DFT results

Calculations on beryllium on the aluminum site (BeAl) (site 1 of 2) in D022 tantalum trialuminide (1 in every 27 substituted) with r2SCAN yield an energy of substitution of 0.5 eV.
With LDA, we obtain for the (100) surface of Y2S2Se (space group Immm) (12.0 Å film) an electron affinity χ of 3.6 eV.
With HSE06, we obtain for a neutral iridium vacancy defect (VIr) (6-fold site) in C14 Ir2Mg (36-site supercell, μ_Ir at the Ir-rich limit) (remark: doubtful: it includes the strain energy of another functional's geometry) a defect formation energy of 2.7 eV.
With HSE06, we obtain for Ta substituting for Y (12-fold site) in Y3RuI3 (space group P21/m) (1 in 12) (remark: doubtful: the moment doesn't fit the electron count, so bands are partly filled on this k-mesh) a calculated energy of the lowest unoccupied state relative to the highest occupied state of 0.000 eV, a net μ_spin per cell of 1 μ_B and a largest on-site spin moment of 0.721 μ_B.
With r²SCAN+rVV10, we obtain for monoclinic Pt4S5Te3 (space group Pm, No. 6) an a-axis lattice constant of 6.448 Å, a cell length b of 3.739 Å and a c-axis length of 10.49 Å.
With r²SCAN+SOC, we obtain for phosphorus on the bismuth site (PBi) in rhombohedral BiPd2Sr (space group R-3m, No. 166) (1 in every 8 substituted) an energy of substitution of -0.2 eV.
Calculations on a (110)-oriented cubic IrNbTiV surface (space group F-43m, No. 216) (6.5-Å-thick slab) with r²SCAN+SOC yield a density of states N(E) averaged over approximately EF ± 0.2 eV of 1.005 states/eV per atom.
With r2SCAN, we obtain for rhombohedral BiSc2Se (space group R3m, No. 160) an a-axis lattice constant of 3.967 Å and a c-axis length of 20.96 Å.
Calculations on zirconium on the indium site (ZrIn) in chalcopyrite silver indium sulfide (25% Zr doping) with HSE06 (remark: doubtful: the moment doesn't fit the electron count, so bands are partly filled on this k-mesh) yield a calculated maximum gap around the Fermi energy of 1.782 eV, a calculated energy of the lowest unoccupied state relative to the highest occupied state of 0.000 eV, a net μ_spin per cell of 0.750 μ_B and a largest on-site spin moment of 0.352 μ_B. When undoped AgInS2 (tetragonal chalcopyrite, I-42d) is measured, the band gap is 1.87 eV.
Calculations on rhombohedral C2N2NbZr3 (space group R-3m, No. 166) with HSE06 (remark: doubtful: it includes the strain energy of another functional's geometry) yield a formation energy of -1.4 eV atom⁻¹.
With r²SCAN-L, we obtain for hexagonal Ga3Ir2NiTi3 (space group P-62m, No. 189) (remark: doubtful: it includes the strain energy of another functional's geometry) a formation energy of -0.8 eV atom⁻¹.
With PBEsol, we obtain for C substituting for N (next to 1 In and 5 Sc) in Sc4InGaN6 (space group Pm) (1 in 12) an energy of substitution of 3.8 eV.